Calculated properties

## tetragonal CdSnWO₆ in P4₂nm, (100) face, d_slab = 7.3 Å
GGA-PBEsol results
ionization potential: 7.4 eV

## TaWSi in Pnma, neutral W vacancy, 24-atom cell, from the pure elements
LDA results
remark: doubtful: it includes the strain energy of another functional's geometry
formation energy: 1.3 eV

## monoclinic Ga₄SeS₃ in Cm
HSE06+D3(BJ) results
volume: 21 Å³ per atom

## monoclinic CuFeI₄ in C2, Ru substituting for Fe, 1 out of 6
GGA-PBEsol results
calculated gap between filled and empty levels: 0.060 eV

## orthorhombic La₂Cu₃MnGe₄ in C222, In substituting for Ge (site 1 of 3), 1 out of 12
r²SCAN results
substitution energy: 0.4 eV

## rhombohedral In₂GaAlO₆ in R-3
r²SCAN results
mean electron effective mass: 0.26 electron masses

## Pt6CuAgZn in Fmm2
r²SCAN results
volume: 15 Å³ per atom

## monoclinic Mg₂Cd₂HgTe₅ in C2, neutral vacancy on the Mg sublattice, 30-atom supercell
r²SCAN results
mean outward shift of the defect site's first shell of neighbours: -0.202 Å
largest shift of a host atom: 0.221 Å

## monoclinic SrCaPd₂Ga₄Si₂ in C2
MS-PBEl results
formation energy: -0.5 eV per atom

## cubic ZrFeCo₄ in F-43m, Al substituting for Fe, 1 out of 4
r²SCAN results
density of states within about 0.4 eV of the Fermi level: 0.908 states/eV per atom
spin polarisation near the Fermi level: -55.15 %
net spin moment of the cell: 31.74 μB
largest spin moment on one atom: 3.103 μB

## HgPb2Br4 in C2/m, (001) surface, 21.7 Å film
PBEsol+D3 results
remark: doubtful: it includes the strain energy of another functional's geometry
surface energy: 0.3 J/m²

## MnP-type zirconium monotelluride in Pnma, (110) face, d_slab = 6.7 Å
r²SCAN results
remark: doubtful: the cells may differ in a second way, such as a distortion that only some of them made, so their differences needn't come from the stated change
work function: 3.7 eV

## orthorhombic IrNi₅ in Amm2
r²SCAN results
lattice constant a: 4.106 Å
lattice constant b: 2.554 Å
lattice constant c: 12.98 Å
density: 11.85 g/cm³
mean distance to the nearest neighbour: 2.468 Å
shortest distance between two atoms: 2.436 Å

## TiNi3Si4 in Pmc21, neutral Si vacancy (site 4 of 4), 32-atom cell
r²SCAN results
mean outward shift of the defect site's first shell of neighbours: 0.018 Å
largest shift of a host atom: 0.143 Å

## rhombohedral lutetium oxide bromide in R-3m, two-dimensional crystal, 1-layer slab
HSE06+D3 results
electron affinity: 2.8 eV

## indium monophosphide, thin (110)-oriented layer, roughly 10 angstroms thick
r2SCAN+rVV10 results
ionization potential: 5.4 eV